hybrid DFT (HSE06) gives ZrPbTl2Se4 (C2/c, monoclinic) a calculated minimum vertical gap between the valence and conduction bands of 1.81 eV.

hybrid DFT (HSE06) predicts that TlCu2NbS4 (Pbcm) has a calculated minimum vertical gap between the valence and conduction bands of 2.37 eV and a calculated Eg (with SOC) of 2.27 eV.